First-principles data

interstitial-type O defect near the boundary of non-crystalline SiO2 on non-crystalline InGaZnO4, in the amorphous InGaZnO4 layer, 4.7 Å away from interface 1, +2 state bound to 1 In + 1 O + 1 Zn, -2 state to 1 Ga + 1 In + 1 Zn by HISS (remark: one site in one model; not converged with the cell's size; the same calculation in HSE06 missed its lab check) -> E_t − E_v (0/-2), a-InGaZnO4 2.51 eV